Computed values

TASK gives a (V_N + 2H) defect near the interface of Si3N4 with the Si(001) substrate (0.3 Å into the amorphous Si3N4 from interface 1) (remark: one site in one model; one charge is only metastable; the glass itself may hold the carrier; the passivant doesn't stay bonded at the defect; a nearby site is lower; a lower state of another sort isn't counted; includes a wider rearrangement of the stack; the same calculation in HSE06 missed its lab check) a defect level (0/-1) above EV of silicon of -0.49 eV.
HSE06 hybrid DFT predicts that an O vacancy with added H and F near the interface of Si4O5N2 on Si(001) (0.3 Å into the amorphous Si4O5N2 from interface 1) (remark: one site in one model; one charge is only metastable; its depth differs with its charge; this method missed its lab check) has a defect level (+2/+1) above EV of silicon of -0.25 eV, a defect level (+2/0) above EV of silicon of -0.75 eV and a defect level (+1/0) above EV of silicon of -1.24 eV.
HSE06 hybrid DFT gives O vacancy close to the Si(111)/SiO2 interface (2.4 Å into the amorphous SiO2 from interface 1, at a site bonded to 2 Si) (remark: one site in one model; one charge is only metastable; the carrier is trapped on other atoms nearby; its rebonding leaves an atom further out short of a bond; this method missed its lab check) a defect level (+1/0) above EV of silicon of -0.74 eV, a (+1/0) charge transition level below the CBM of Si of 1.87 eV, a thermodynamic transition level ε(+1/0) relative to the valence band maximum of amorphous SiO2 of 2.79 eV and a trap depth below the conduction band of amorphous SiO2, +1/0 transition of 4.68 eV.
r2SCAN meta-GGA gives a Sb atom on the Si dangling-bond site, back-bonded to two Si and one O, near the HfO2/Si(001) interface (0.6 Å into the Si from interface 2, the lower (001) face of Si against HfO2) (remark: one site in one model; one charge is only metastable; the same calculation in HSE06 missed its lab check) a defect level (0/-1) above EV of silicon of 0.88 eV, a defect level (0/-2) above EV of silicon of 0.85 eV and a defect level (-1/-2) above EV of silicon of 0.83 eV.
TASK predicts that a Si vacancy near the interface of Hf0.5Zr0.5O2/SiO2 on Si(001) (7.2 Å into the Si from interface 1, the upper (001) face of Si against SiO2, at a site bonded to 4 Si) (remark: one site in one model; one charge is only metastable; a nearby site is lower; a lower state of another sort isn't counted; the same calculation in HSE06 missed its lab check) has a defect level (+2/+1) above EV of silicon of -0.41 eV.
HISS predicts that an N vacancy near the interface of Si2N2O on Si(001) (0.2 Å into the Si from interface 1) (remark: one site in one model; the defect moves or rebonds away from this site; the same calculation in HSE06 missed its lab check) has a defect level (+1/0) above EV of silicon of 0.81 eV.
r2SCAN meta-GGA gives interstitial Si near the interface of HfO2/SiO2 on Si(001) (2.5 Å into the amorphous HfO2 from interface 2, the first interface of SiO2 with HfO2, bonded to 1 Hf + 3 O at charge +2, bonded to 1 Hf + 3 O at charge 0) (remark: one site in one model; one charge is only metastable; the glass itself may hold the carrier; includes a wider rearrangement of the stack; not converged with the cell's size; the same calculation in HSE06 missed its lab check) a defect level (+2/+1) above EV of silicon of 1.25 eV and a defect level (+2/0) above EV of silicon of 1.03 eV.
HSE06 hybrid DFT gives an O vacancy near the interface of ZrO2/SiO2 on Si(001) (2.7 Å into the amorphous SiO2 from interface 3, the second interface of SiO2 with ZrO2, at a site bonded to 1 Si + 1 Zr) (remark: one site in one model; this method missed its lab check) a defect level (+1/0) above EV of silicon of 0.42 eV, a (+1/0) charge transition level below the CBM of Si of 0.70 eV, a thermodynamic transition level ε(+1/0) relative to the valence band maximum of amorphous ZrO2 of 3.72 eV, a trap depth below the conduction band of amorphous ZrO2, +1/0 transition of 1.34 eV, a thermodynamic transition level ε(+1/0) relative to the valence band maximum of amorphous SiO2 of 4.23 eV and a trap depth below the conduction band of amorphous SiO2, +1/0 transition of 3.24 eV.
HISS predicts that P replacing one Si atom near the interface of the Al2O3/Si(001) stack after H addition (3.2 Å into the Si from interface 1, the upper (001) face of Si against Al2O3) (remark: one site in one model; a metastable level in HSE06; the passivant doesn't stay bonded at the defect; the same calculation in HSE06 missed its lab check) has a defect level (+2/+1) above EV of silicon of 0.35 eV and a defect level (+1/0) above EV of silicon of 0.18 eV.